Compound; Case; Theory; Remark; ΔE_seg for the preferred segregation site, vs an interstitial site in bulk NiSi (<0 = bound) [eV]
interstitial N at the (101) twin boundary in NiSi with the MnP structure; one solute atom per 1.01 nm²; GGA-PBEsol; not checked against measurements; -1.54